At the DFT (r2SCAN) level, VMoB₃ (Cmcm) (remark: metallic, and in good metals electrons carry most of the heat) shows a K/G of 1.42, a longitudinal sound velocity v_L of 9.40 km s⁻¹, a transverse speed of sound of 5.67 km s⁻¹, an average speed of sound of 6.27 km s⁻¹, a θ_D of 904 K and a minimum lattice thermal conductivity of 2.7 W/mK.